DFT results

HfGeN2O [I4mm]; DFT-PBEsol; bulk modulus B 149 GPa
PdIn [R-3m]; PET-OMAD-S (machine-learned potential); bulk modulus B 126 GPa
ordered Ta1.5Nb0.5Ru [Amm2]; DFT-PBEsol; bulk modulus B 249 GPa
HfAlSe [P4/nmm]; DFT-HSE06; bulk modulus B 113 GPa
RaCd2Sb2 [P-3m1]; PET-MAD-S 1.6 (machine-learned potential); bulk modulus B 40 GPa
AgIn2AsS2 [I-4m2]; DFT-PBEsol; bulk modulus B 60 GPa
AlZn2SbSO5 [P1]; DFT-PBEsol; bulk modulus B 127 GPa
Ti4N2PAs [P-6m2]; MACE-MPA-0 (machine-learned potential); bulk modulus B 212 GPa
Y2SbTe [P4/mmm]; PET-OMAD-S (machine-learned potential); bulk modulus B 64 GPa
BaCdBiF [P4/nmm]; PET-MAD-S 1.6 (machine-learned potential) (remark: doubtful: the cell is unstable against strain in DFT); bulk modulus B 35 GPa
zinc-blende CdSe [F-43m]; AFQMC; bulk modulus B 58 GPa; vs experiment: CdSe (P63mc): bulk modulus 55 GPa
Ge2Sn4SiC [Amm2]; DFT-HSE06; bulk modulus B 64 GPa